{"compound": "monoclinic FeNi2Se4", "space_group": "#12", "system": "(100) face, top layer Ni, then Se", "method": "r²SCAN", "change in distance of the outermost Ni atoms from the slab midplane on relaxation [Å]": -2.58}
{"compound": "trirutile-type Al2O6Te", "system": "(110) face, top layer 3 O, then Al4Te2O6", "method": "r²SCAN", "change in distance of the outermost O atoms from the slab midplane on relaxation [Å]": 0.05}
{"compound": "CaTaO2N", "space_group": "Pmc21", "system": "(110) surface, ending in O over Ta, O and Ca2ON", "method": "r²SCAN", "change in distance of the outermost O atoms from the slab midplane on relaxation [Å]": -0.12}
{"compound": "CaIr2B2", "space_group": "Fddd", "system": "(010) surface, ending in B over CaIr2", "method": "r²SCAN", "change in distance of the outermost B atoms from the slab midplane on relaxation [Å]": -0.26}